With HSE06 hybrid DFT, we obtain for Lu3H2O3F (P42mc) a calculated smallest direct gap of 5.33 eV. Measurements on KPO3 (monoclinic, P21/c) find a formation enthalpy of -2.583 eV/atom. With r2SCAN+rVV10, we obtain for potassium metaphosphate (KPO3) (Cmc21) a ΔE_f of -2.47 eV/atom. With DFT (PBE), we obtain for ThUS3 (Pnma) a volume per atom of 22.5 A^3/atom. With DFT (PBE), we obtain for CrTiOBr7 (Fmm2) a volume per atom of 49.0 A^3/atom. With DFT (PBE), we obtain for TbCoSi2 (Cmcm) a shear elastic modulus of 60.4 GPa and a modulus of elasticity of 156 GPa. In the lab, LiP (LiAs type, P21/c) shows a density of 2.022 g/cm³ (single crystal, X-ray density, X-ray diffraction). With r2SCAN meta-GGA, we obtain for lithium monophosphide (LiP) (Pna21) a D_calc of 1.67 g cm⁻³, an energy relative to the most stable decomposition products of 60 meV/atom and an E_coh per atom of 3.03 eV/atom. Calculations on Mn2Fe2Co3Ni (P4/mmm) (species: F2, start: crystal) with DFT (PBE) yield a relative mass taken up as F2 in the first step of 8.3 %. With r2SCAN+rVV10, we obtain for GdRhF6 (R-3) a magnetic moment of 0.88 μ_B/atom. With r2SCAN meta-GGA, we obtain for Cu2Be3Te4 (P-43m) a ΔE_f of -0.19 eV/atom. Calculations on Sr4Ni2V2O11 (R-3m) with r2SCAN meta-GGA yield a calculated band gap of 1.75 eV. Calculations on Na2PtTe2 (Cmc21) with r2SCAN meta-GGA yield a volume per atom of 27.5 A^3/atom. Calculations on Sr3YV2O8 (P4mm) (double counting: fixed, kelvin: 600) with PBEsol+DMFT at 600 K with a fixed double counting yield a magnetic-ion character at the poorer band edge in DMFT, set to 0 if gapless or if a wide band determines the gap of 0.0 %. Calculations on Cu3PtTe2I3 (P-3m1) with r2SCAN+rVV10 yield a ΔE_f of -0.27 eV/atom. Calculations on Ba3MnO5 (I4/mcm) with r2SCAN+U yield a ΔE_f of -2.64 eV/atom. Calculations on LuAsOBr (P-3m1) with r2SCAN+rVV10 yield a magnetic moment of 0.00 μ_B/atom. Experimentally, Li2SrSiS4 (I-42m) has a band gap of 3.94 eV (tetragonal). Calculations on Li2SrSiS4 (I-42m) with r2SCANh yield a calculated band gap of 3.81 eV.